DFT results

| compound | space group | case | functional | remark | result |
|---|---|---|---|---|---|
| hawleyite (cadmium sulfide) | - | substitutional lead impurity at the cadmium site | r2SCAN with HSE06 band edges | such peaks were too low in GaN | emission peak energy for radiative electron capture in charge state +1 0.84 eV |
| YAG (YAG) | - | chlorine interstitial | r2SCAN with HSE06 band edges | a lower state may be missing; the guest may have taken a host atom's site; such peaks were too low in GaN | luminescence band maximum for radiative capture of a hole by the defect with charge -1 1.46 eV |
| 2H-molybdenum ditelluride | P6₃/mmc, #194 | cobalt interstitial | r2SCAN+rVV10 with HSE06 band edges | a lower state may be missing; such peaks were too low in GaN | emission peak energy for radiative electron capture in charge state +1 0.70 eV |